Computed values

formula	space group	case	theory	remark	result
bare RuAl(110)	-	O atom (bonded to Mo, and to Al and 2 Ru of the surface) of intact adsorbed MoOCl4, coverage 1.00 per nm²	PBEsol ΔSCF on r2SCAN+rVV10 geometries	its lab check passed, but had no case like this; at best metastable, as a reacted form is lower	O 1s core-electron binding energy (CEBE) from EF on a scale anchored to one measured line 531.38 eV
AlIn3As4	P-43m	Cl substituting for As (Cl_As), an ordered alloy, in the growth that favours it most, with chemical potentials relative to the elements of -2.31 eV for Cl and -0.72 eV for As	r2SCAN+rVV10 with HSE06 band edges	not checked against measurements	defect formation energy ΔHD,q (q = +2, EF = EV) 0.15 eV; defect formation energy ΔHD,q (q = 0, EF = EV) 1.87 eV; defect formation energy ΔHD,q (q = -1, EF = EV) 3.62 eV; formation energy with the Fermi level at midgap 1.19 eV
O(2×2)/Ru(0001) surface with hcp-site O at 1/4 ML coverage	-	surface Ru atom (bonded to 9 Ru, and to I of the adsorbate; 1.2 Å below the adsorbate-free surface's top heavy atom; one of 2 alike) beside intact adsorbed HfI4, coverage 0.99 per nm²	r2SCAN on r2SCAN+rVV10 geometries	partly dissociated, with a bond stretched by over 18%; a bond of the surface opens	ground-state partial charge on Ru from Bader analysis 0.02 e; atoms-in-molecules (AIM) charge on Ru with the core vacancy present and its charge counted -0.27 e; range of initial-state Ru 3d5/2 core-level shifts among like atoms (max − min) 0.07 eV
Rh(c-CCHCHCHCH)(CO)2* → Rh(CO)2* + c-CCHCHCHCH* on Rh(111)	-	-	harmonic transition-state theory on r2SCAN+rVV10//rev-vdW-DF2	the same calculation in rev-vdW-DF2 missed its lab check on barriers; the saddle has no imaginary mode on a rigid slab; the slab's lower magnetic state isn't used	base-10 logarithm of the per-site reverse rate constant in s⁻¹ at 300 °C and unit coverages 11.9
Cu	Fm-3m	free-standing (111) slab, 1.86 nm thick,, 9 atomic layers, with 9 O atoms/nm² adsorbed in an ordered layer on the top face, 300 K, current along [1-21]	PBEsol on rescaled r2SCAN geometries	not checked against measurements; functionals differ widely on its moments	Sharvin conductance per width GSh/W at a Fermi-level offset of -0.2 eV 20.8 G₀/nm; Sharvin conductance per width GSh/W at a Fermi-level offset of -0.1 eV 21.6 G₀/nm; Sharvin conductance per width GSh/W at a Fermi-level offset of +0.1 eV 21.0 G₀/nm; Sharvin conductance per width GSh/W at a Fermi-level offset of +0.2 eV 21.2 G₀/nm
bare (101) surface of anatase TiO2	-	ordered monolayer of the thiol C2H6S (R-SH → RS* + H*, R = ethyl, H* on a surface anion)	rev-vdW-DF2	this kind of calculation missed its lab check; at one density or more, protons moved, so the layer isn't quite the equation's product	grafting density giving the lowest per-molecule energy (of 2.58, 3.45 and 5.17) 2.58 molecules/nm²
reaction MoO2Cl(OH)(g) → MoO2Cl(g) + OH(g)	-	-	r2SCAN-D4//ωB97X-D3(BJ)	not checked against measurements	bond dissociation energy (BDE) at 0 K 4.66 eV
an O vacancy near the interface of amorphous SiO2 on amorphous InGaZnO4	-	5.5 Å into the amorphous SiO2 from interface 1, total charge 0, reaction: Si-Si + H2 → Si-H + H-Si	r2SCAN	one path at one site in one model; may include a change elsewhere in the stack; not checked against measurements	formation energy of the initial state from the neutral site and gas-phase H2 -0.05 eV; saddle-point energy relative to the neutral site and H2 at infinite separation 2.19 eV; final-state energy, EFS, with the bare neutral site and H2 in the gas phase as the energy zero -0.45 eV
Mo3Si	Pm-3n	randomly distributed substitutional Si on Mo sites, 3.1 per 100 lattice sites, or 4% of the Mo sites	PBEsol	-	typical nearest-neighbour Si–Si separation 3.70 Å; typical separation of Si from its nearest Mo neighbour 2.69 Å; typical nearest-neighbour Mo–Mo separation 2.42 Å
Al0.67Sc0.33N (wurtzite, compensated vacancies, cation sites 4.17% vacant, N sites 4.17% vacant)	-	stress-free, one quasi-random Al30Sc16N46 cell	r2SCAN+rVV10	-	ECN(Al) 4.0; average length of bonds to Al 1.907 Å; ECN(Sc) 4.2; average length of bonds to Sc 2.100 Å; ECN(N) 3.8; average length of bonds to N 1.953 Å
nucleophilic cleavage by F⁻ of the Si–N bond in the SiH(OH)2-NHSiH3 cluster model of Si3N4 in aqueous media	-	3 further explicit waters, etchant at 1 mol/L, associative path	DLPNO-CCSD(T)/CBS//B3LYP-D4 plus ωB97M-V/SMD solvation	this method missed its lab check; in ωB97M-V/SMD it lies below a neighboring minimum, so is no barrier from that side	free energy of the third transition state (Si-N bond breaking with hydrogen transfer) with respect to the isolated reactants at 25 °C 55.1 kJ mol⁻¹
reaction Al(CH3CH(CH2)CH3)2(CH3)* → Al(CH3CH(CH2)CH3)2* + CH3* on Al-terminated γ-TiAl(110)	-	-	rev-vdW-DF2	this method missed its lab check	ETS − EIS, with the adsorbed reactant as initial state 0.02 eV; apparent activation barrier, referenced to the gas-phase reactant -1.19 eV
acetone adsorbed on bare Si(100), with buckled dimers (p(2×2))	-	coverage 0.85 per nm², intact	RPBE-D3//r2SCAN+rVV10	the same calculation in r2SCAN+rVV10 missed its lab check	E_slab+ads − E_slab − E_ads,free -1.65 eV
thiophene adsorbed on bare β-Mo2N(001)	-	coverage 0.69 per nm², intact	r2SCAN+rVV10	the surface is metastable, as it has a lower form	surface deformation energy 0.71 eV; deformation energy of the adsorbate 2.36 eV; adsorbate-slab interaction energy, excluding deformation energies -5.99 eV; nonlocal vdW term of the adsorption energy -0.59 eV
P42/nmc-phase ZrO2 whose cation sites are 3.12% Cd and whose O sites are 1.56% vacant, the vacancies compensating the dopant	-	stress-free, one quasi-random Zr31CdO63 cell	r2SCAN	not checked against measurements	mean high-frequency relative permittivity 5.04
MoSi2	I4/mmm	Sb on Mo's site	r2SCAN	not checked against measurements; may not be converged with the cell's size	ΔEf relative to the most stable Sb site (Mo-rich limit set by E_f = 0 for a native defect) 8.92 eV; ΔEf relative to the most stable Sb site (Si-rich limit set by E_f = 0 for a native defect) 0.06 eV; ΔEf relative to the most stable Sb site (midpoint chemical potentials) 4.49 eV
a-SiO2 with 4.1 surface OH sites per nm²	-	band of the symmetric C-H stretch of CH3 bonded to N (2 modes per cell) at the reacting site after the step O-H* + O-Hf(C5H5)(NMe2)2* → (O)2Hf(C5H5)(NMe2)* + HNMe2 (earlier: HfCp(NMe2)3 binds at O-H and loses NMe2 as HNMe2), 1.5 nm² cell	r2SCAN+rVV10	not checked against measurements; one small patch, and a learned potential made the glass; the product may have lower forms	IR intensity per cell with the field normal to the surface 110 km/mol
gas-phase reaction Al(C2H5)2Cp → Al(C2H5)2 + Cp	-	-	a collision-limit estimate on ωB97M(2)//PBE0-D3(BJ) with Lindemann falloff	not checked against measurements	log10 of the upper-bound first-order rate constant (s⁻¹) at 300 °C under 100 Pa of N2 -11.5
bond-breaking step CH3CH2OH* → CH3CHOH* + H* on bromine-precovered molybdenum (110), 5.3 Br nm⁻²	-	1.12 nm² cell	optB88-vdW//rev-vdW-DF2	the same calculation in rev-vdW-DF2 missed its lab check on clean surfaces' barriers; the layer rearranges into a higher form than its reference, and a lower one may exist; the barrier may be too high, as the path starts above the reactants' lowest state	ETS − EIS, with the adsorbed reactant as initial state 0.97 eV; reverse barrier referenced to the products adsorbed separately 0.78 eV
fluorinated monoclinic ZrO2(-111), with 18.0 F per nm²	-	reaction Zr(Me2amd)* + 3 F* → Zr vacancy + ZrF3(Me2amd)(g) (Me2amd = N,N'-dimethylacetamidinate) at a top Zr atom (originally bonded to already come out onto the surface, 6.4 Å from its site, and has 6 F), in a rebuilt form of the surface, 1.33 nm² cell	r2SCAN+rVV10	not checked against measurements; includes a rearrangement of the surface; the surface has many rebuilt forms, and lower ones may exist; the surface is metastable, as it has a lower form	etch product desorption energy 3.03 eV
Ni_2 cluster on graphene	-	unreacted with the surface	r2SCAN+rVV10	this method missed its lab check	energy of the heaped or upright form less the flat-lying form -0.31 eV
a Si dangling bond (backed by three Si) near the interface of Hf0.5Zr0.5O2/SiO2 on Si(001)	-	0.7 Å into the Si from interface 4, the lower (001) face of Si against SiO2	TASK	one site in one model; the same calculation in HSE06 failed its lab check	trap energy ET − EV for the 0/-1 transition, referenced to the Si valence band 0.63 eV
B4 ZnO	-	Li–vacancy pair moving on the Zn sublattice, path: the lowest for long-range travel within one plane, charge -3	PBEsol	the pair may not be bound; a rival form or path lies close; not checked against measurements	minimum eigenvalue of ΔPij = Pij(saddle) − ⟨Pij(ground state)⟩, averaged over orientations, P being the elastic dipole tensor (positive for expansion) -8.3 eV; intermediate principal component of the activation elastic dipole, saddle point minus orientation-averaged ground state (positive if it expands the crystal) -3.5 eV; maximum eigenvalue of the elastic dipole difference P_saddle − ⟨Pgs⟩, with ⟨ ⟩ the average over orientations (positive = expansive) -0.3 eV
perovskite polymorph of BaZrO3	-	(110) film at +2% biaxial strain, space group Ibam, pseudocubic axes a ≤ b, single domain at 0 K and fixed strain	r2SCAN+rVV10 with PBEsol's Born charges and ε∞	not checked against measurements	orientationally averaged static dielectric constant 65.8; static k value in the film thickness direction 45.2; a-axis static dielectric constant 54.0; εb(0) 54.2; total (ionic + electronic) dielectric constant in the c direction 89.0
metal-insulator-metal stack (amorphous HfO2, TiN(001) electrodes)	-	N atom (bonded to 1 Al at 2.06 Å and 4 Ti at 2.08 to 2.16 Å; bonded to the added Al; in the electrode's outer plane) at Al on Ti's site (0.3 Å outside the electrode's outer plane) in a stack	r2SCAN ΔSCF	atoms' shifts narrowly missed their lab check; one small model of the interface; the stack has a lower, rebuilt form	defect-induced shift in the N 1s binding energy of the same atom -0.22 eV
isolated neutral Lu–Pt diatomic system	-	lowest electronic state found	scalar-relativistic r2SCAN	-	highest occupied molecular orbital energy at a separation of 0.45 Å -3.55 eV; highest occupied molecular orbital energy at a separation of 0.5 Å -3.55 eV; highest occupied molecular orbital energy at a separation of 0.6 Å -3.09 eV; highest occupied molecular orbital energy at a separation of 0.7 Å -3.32 eV; highest occupied molecular orbital energy at a separation of 0.8 Å -3.45 eV; highest occupied molecular orbital energy at a separation of 0.9 Å -3.48 eV
gas-phase dissociation Ir(Me-amd)(cod)⁻ → Ir(Me-amd)⁻ (rearranged) + cod	-	Me-amd: N,N'-dimethylacetamidinato, cod: 1,5-cyclooctadiene	ωB97M-V//ωB97X-D3(BJ)	not checked against measurements; includes a large, rough spin-orbit shift; more diffuse functions might bind the anion more; the ion is at best metastable; a dipole-bound anion wouldn't show in this basis	dissociation energy D_0 3.64 eV
ZnGaInO4	P2/m	Zn-on-Ga antisite complexed with interstitial H (Zn_Ga–H_i), with its cations ordered, in its lowest form at each charge	DD-r2SCAN	not checked against measurements	relaxation volume for q = +1, EF at the VBM 9.9 Å^3; relaxation volume in charge state +1 with the Fermi level at the conduction band minimum 13.5 Å^3
gas-phase reaction Cr(PF3)5 → Cr(PF3)4 + PF3	-	-	a collision-limit estimate on r2SCAN-D4//PBE0-D3(BJ)	not checked against measurements	upper limit of log10 k∞ (k∞ in s⁻¹) at 200 °C -1.7; upper limit of log10 k∞ (k∞ in s⁻¹) at 300 °C 1.8; upper limit of log10 k∞ (k∞ in s⁻¹) at 400 °C 4.3
gaseous Zr(vinyl)4	-	-	PBE0-D3(BJ)	-	central-atom-to-ligand Zr-C distance 2.191 Å; IAO charge on the central Zr 1.28 e; Q_Bader of the central Zr 2.23 e
monolayer WSe2 with an adsorbed Ag_4 cluster	-	lowest form found, unreacted with the surface	PBEsol	the same calculation in r2SCAN+rVV10 missed its lab check	energy released per atom when isolated adatoms aggregate into the cluster (positive if exothermic) 0.95 eV; single-atom removal energy, referenced to an isolated adatom on the surface 1.46 eV; formation energy per atom relative to the bulk metal 1.45 eV; cohesive energy per atom of the adsorbed cluster, including its bonding to the surface, vs. free atoms (positive = bound) 1.64 eV; fragmentation energy into adsorbed clusters of 2 and 2 atoms 1.36 eV
Ta-terminated rock-salt TaN(111), 15 atomic planes thick, sandwiched between CsCl-type NiAl(110)	-	listed from the bottom up, matched at 8:11:8 surface cells, strained by up to 2.4%, each crystal's close-packed rows turned from the last one's by 8° then 8°	r2SCAN	an idealized interface; a layer is distorted or partly rebuilt; a lower structure may exist	net Bader charge on the lower NiAl per unit interface area -1.5 e/nm²; Q_Bader/A of the TaN 3.1 e/nm²; net Bader charge per unit area on the top NiAl -1.5 e/nm²